Computed values

Formula; Space group; Functional; Result
KCuPO4; No. 61; HSE06; theoretical smallest direct band-gap energy Eg,dir 3.99 eV
CaCu2F12 (calcium copper fluoride); No. 115; r²SCAN+rVV10; "convex hull distance ΔE_hull 150 meV/atom; atomisation energy per atom 3.05 eV/atom; ρ_calc 3.34 g/cm3"
UFe2Ni; P4/mmm; r²SCAN; atomic volume 13.6 Å^3/atom
Pd12AgSn3; P4/mmm; r²SCAN; ΔHf -0.37 eV/atom